HSE06 ΔSCF on r2SCAN+rVV10 geometries predicts that a Pt atom (bonded to 8 C) of intact adsorbed Pt(MeCp)Me3 on bare, unpassivated amorphous InGaZnO$_4$ (at a coverage of 0.86/nm²) (remark: not checked against measurements; one small patch, and a learned potential made the glass; less sure for a transition metal in a compound) has a core-level Pt 4f7/2 binding-energy shift (relative to Pt bonded to 8 C in gaseous Pt(MeCp)Me3) of 0.74 eV.
r2SCAN ΔSCF on r2SCAN+rVV10 geometries gives a Pt atom (bonded to 6 C) of intact adsorbed Pt(MeCp)Me3 on clean Ir(111) surface (at a coverage of 0.98/nm²) (remark: not checked against measurements; a charge-transfer final state, so the main line may lie higher; less sure for a transition metal in a compound) a core-level Pt 4f7/2 binding-energy shift (relative to Pt bonded to 8 C in gaseous Pt(MeCp)Me3, after adding the adsorbate-free surface's work function) of -0.12 eV and a final-state (screening) part of the Pt 4f7/2 shift (relative to Pt bonded to 8 C in gaseous Pt(MeCp)Me3, after adding the adsorbate-free surface's work function) of -2.41 eV.